Calculated properties

Formula  Symmetry  System  Method  Remark  Result  experiment
rhombohedral Bi2Te3  R-3m  Mn on Bi's site  r2SCAN+rVV10 with HSE06 band edges  spin-orbit coupling matters here, and is left out; less sure for a partly filled d or f shell; this method missed its lab check  transition level above valence band (0/-1) 0.07 eV; transition level below conduction band (0/-1) 0.78 eV  -
cubic GaP  -  gallium-on-phosphorus antisite defect, in its lowest form at each charge  r2SCAN meta-GGA  not checked against measurements  transition level above valence band (-1/-2) 0.95 eV; pressure coefficient of the transition level's height above the valence band (-1/-2) 5 meV/GPa; pressure coefficient of the transition level's depth below the conduction band (-1/-2) -24 meV/GPa  -
cubic Sc$_2$O$_3$  #206  bismuth on the scandium site, on the 8a site with 6 O neighbours at a mean 2.12 Å  DD-RSH-CAM  spin-orbit coupling matters here, and is left out; the host's gap may be too wide  transition level above valence band (+2/0) 2.99 eV; transition level below conduction band (+2/0) 4.29 eV; transition level above valence band (0/-2) 5.84 eV; transition level below conduction band (0/-2) 1.44 eV  -
wurtzite BeO  -  tantalum interstitial  DD-RSH-CAM  a lower state may be missing; spin-orbit coupling matters here, and is left out; less sure for a partly filled d or f shell; the host's gap may be too wide; the guest may have taken a host atom's site; this method missed its lab check  transition level above valence band (+4/+3) 4.11 eV; transition level below conduction band (+4/+3) 7.55 eV; transition level above valence band (+1/0) 8.27 eV; transition level below conduction band (+1/0) 3.39 eV  -
Ge4Se3S  P-1  Si on S's site, an ordered alloy  r2SCAN+rVV10 with HSE06 band edges  a charge may not be stable  transition level above valence band (+2/0) 0.20 eV; transition level below conduction band (+2/0) 1.25 eV  -
an extra In atom in amorphous La2O3  -  mean over cells' lowest sites  r2SCAN meta-GGA  not checked against measurements; a learned potential made the glass  transition level above valence band (+3/+1) 1.59 eV  -
rutile GeO$_2$  -  gallium–gallium defect pair (Ga$_{Ge}$–Ga$_{Ge}$), in its lowest form at each charge  HSE06 hybrid DFT  the pair may not be bound; not checked against measurements  transition level above valence band (-1/-2) 0.79 eV; pressure coefficient of the transition level's height above the valence band (-1/-2) 3 meV/GPa; pressure coefficient of the transition level's depth below the conduction band (-1/-2) 50 meV/GPa  -
4H-SiC  -  scandium–scandium defect pair (Sc$_{Si}$–Sc$_{Si}$), on the quasi-cubic site of Si and the quasi-cubic site of Si, net spin 0 μB at charge 0 and 1 μB at charge -1, in a metastable form at charge -1  HSE06 hybrid DFT  the spin is unsure; may be a broken-symmetry spin state  transition level above valence band (0/-1) 0.51 eV; transition level below conduction band (0/-1) 2.63 eV  -
zinc-blende CdTe  F-43m  Br on Te's site  HSE06 + a hydrogenic model with r2SCAN's band mass  spin-orbit coupling matters here, and is left out; this method missed its lab check  transition level above valence band (+1/0) 1.56 eV; transition level below conduction band (+1/0) 0.01 eV  CdTe (F-43m): defect level below the conduction band = 26 meV (for Br, donor, halogen on Te site, electron trap depth, transient EBC), defect level below the conduction band = 25 meV, or 0.025 eV (for Br, donor, Br on Te site, halogen-compensated semi-insulating, transient EBC drift mobility)
alpha-quartz SiO$_2$  #154  technetium on the silicon site, net spin 1 μB at charge +2 and 2 μB at charge +1  DD-r2SCAN  -  transition level above valence band (+2/+1) 1.69 eV; transition level below conduction band (+2/+1) 8.89 eV  -
wurtzite CdS  P63mc  interstitial Au  HSE06 + a hydrogenic model with r2SCAN's band mass  a lower state may be missing; spin-orbit coupling matters here, and is left out; less sure for a partly filled d or f shell; this method missed its lab check  transition level above valence band (+1/0) 2.20 eV; transition level below conduction band (+1/0) 0.03 eV  -
wurtzite AlN  -  carbon–magnesium defect pair (C$_{N}$–Mg$_{Al}$), in its lowest form at each charge  r2SCAN meta-GGA  the pair may not be bound; not checked against measurements  transition level above valence band (-1/-2) 2.58 eV; pressure coefficient of the transition level's height above the valence band (-1/-2) 6 meV/GPa; pressure coefficient of the transition level's depth below the conduction band (-1/-2) 36 meV/GPa  -
ZnGaInO$_4$  #10  aluminum–oxygen defect pair (Al$_{Ga}$–O$_{i}$), with its cations ordered, net spin 0 μB at charge +2 and 1 μB at charge +1  HISS  this method missed its lab check  transition level above valence band (+2/+1) 0.94 eV; transition level below conduction band (+2/+1) 3.10 eV  -
α-Al2O3  R-3c  La on Al's site next to Y on Al's site, in its lowest form at each charge  HSE06 hybrid DFT  not checked against measurements  transition level above valence band (+1/0) 0.97 eV; pressure coefficient of the transition level's height above the valence band (+1/0) 3 meV/GPa; pressure coefficient of the transition level's depth below the conduction band (+1/0) 48 meV/GPa  -
YAG (Y3Al5O12)  Ia-3d  Ir on Y's site  DD-RSH-CAM  spin-orbit coupling matters here, and is left out; less sure for a partly filled d or f shell; the host's gap may be too wide  transition level above valence band (+2/+1) 1.62 eV; transition level below conduction band (+2/+1) 6.46 eV; transition level above valence band (+1/0) 3.68 eV; transition level below conduction band (+1/0) 4.40 eV; transition level above valence band (0/-1) 4.63 eV; transition level below conduction band (0/-1) 3.44 eV  -
cubic Y2O3  Ia-3  F on O's site next to Ge on Y's site, in its lowest form at each charge  HSE06 hybrid DFT  its two charges lie on unlike sites or axes; not checked against measurements  transition level above valence band (0/-1) 4.73 eV; pressure coefficient of the transition level's height above the valence band (0/-1) 16 meV/GPa; pressure coefficient of the transition level's depth below the conduction band (0/-1) 13 meV/GPa  -
AlGaSb$_2$  #115  potassium on the aluminum site, an ordered alloy  r2SCAN+rVV10 with HSE06 band edges  spin-orbit coupling matters here, and is left out  transition level above valence band (-1/-2) 0.46 eV; transition level below conduction band (-1/-2) 0.63 eV  -
cassiterite (SnO$_2$)  -  iron on the tin site, net spin 3 μB at charge +1 and 4 μB at charge 0  HSE06 hybrid DFT  -  transition level above valence band (+1/0) 0.59 eV; transition level below conduction band (+1/0) 2.27 eV  -
an extra Ca atom in borosilicate glass with four B to 15 Si  -  mean over cells' lowest sites  r2SCAN meta-GGA  not checked against measurements; the glass is a bond-switching model  transition level above valence band (+2/0) 3.55 eV  -
beta-Ga$_2$O$_3$  #12  carbon–vacancy defect pair (C$_{O}$–V$_{O}$), on the O site with 3 Ga neighbours at a mean 1.91 Å and the O site with 4 Ga neighbours at a mean 2.01 Å, net spin 1 μB at charge +1 and 0 μB at charge 0, in a metastable form at charge +1  HISS  one charge is never the lowest (negative U); this method missed its lab check  transition level above valence band (+1/0) 3.03 eV; transition level below conduction band (+1/0) 2.36 eV  -
Ni atom at an interstitial site inside a suspended 1T-SnS$_2$ monolayer  -  -  HSE06 hybrid DFT  the same atoms are lower as another defect; a charge between them is left out, and may be lower; such values missed their lab check  transition level above valence band (+2/0) 1.11 eV; transition level below conduction band (+2/0) 1.42 eV  -
Al7BN8  Cm  Ni on Al's site, an ordered alloy, on the 4b site with 4 N neighbours at a mean 1.90 Å  DD-RSH-CAM  less sure for a partly filled d or f shell; this method missed its lab check  transition level above valence band (+2/0) 1.73 eV; transition level below conduction band (+2/0) 4.16 eV; transition level above valence band (0/-1) 1.89 eV; transition level below conduction band (0/-1) 4.00 eV; transition level above valence band (-1/-2) 5.32 eV; transition level below conduction band (-1/-2) 0.57 eV  -
Al$_3$InP$_4$  #215  chromium on the indium site, an ordered alloy  r2SCAN with HSE06 band edges  less sure for a partly filled d or f shell; a charge may not be stable; the host's gap may be too narrow; this method missed its lab check  transition level above valence band (-1/-2) 2.25 eV; transition level below conduction band (-1/-2) 0.15 eV  -
diamond cubic Si  Fd-3m  In on Si's site next to Te on Si's site, net spin 0 μB at charge +1 and 1 μB at charge 0  HSE06 hybrid DFT  depends on the cell's size  transition level above valence band (+1/0) 1.06 eV; transition level below conduction band (+1/0) 0.07 eV  -